HSE06 hybrid DFT gives Be on Si's site next to F on C's site in 4H-SiC (P63mc) (4H polytype, charge 0, spin 1/2, on the hexagonal site of Si and the quasi-cubic site of C, about C1 symmetry, nucleus: Si with 3 C at 1.85 to 1.86 Å, with the most spin) (remark: this charge is never the stable one; the isotropic part lacks core polarization) a ²⁹Si isotropic hyperfine coupling constant of -307 MHz and an axial component b of the ²⁹Si hyperfine tensor (A∥ = a + 2b) of -61.8 MHz.
DD-PBE0 on HSE06 geometries predicts that a Be interstitial (Be_i) in Si (silicon) (charge +1, spin 1/2, about D3d symmetry, nucleus: Si with 4 Si at 2.35 to 2.36 Å, 3.56 Å from the atom with the most spin, mean of 6 alike) (remark: the isotropic part lacks core polarization) has a ²⁹Si isotropic hyperfine coupling constant of -26.6 MHz and an axial component b of the ²⁹Si hyperfine tensor (A∥ = a + 2b) of -1.62 MHz.
PBEsol on HSE06 geometries predicts that the complex formed by substitutional Ge on the Si site and substitutional Ge on the Si site (GeSi–GeSi) in β-silicon nitride (charge -1, spin 1/2, about C1 symmetry, nucleus: Si with 4 N at 1.70 to 1.75 Å, 3.15 Å from the atom with the most spin) (remark: this charge is never the stable one; the isotropic part lacks core polarization) has a ²⁹Si isotropic hyperfine coupling constant of -24.2 MHz and an axial component b of the ²⁹Si hyperfine tensor (A∥ = a + 2b) of -0.92 MHz.
DD-PBE0 on HSE06 geometries predicts that Al on Si's site next to S on O's site in α-quartz SiO2 (P3221) (charge +2, spin 1/2, about C1 symmetry, nucleus: Si with 3 O at 1.58 to 1.59 Å and 1 S at 2.35 Å, 2.35 Å from the atom with the most spin) (remark: the isotropic part lacks core polarization) has a ²⁹Si isotropic hyperfine coupling constant of 20.5 MHz and an axial component b of the ²⁹Si hyperfine tensor (A∥ = a + 2b) of 0.84 MHz.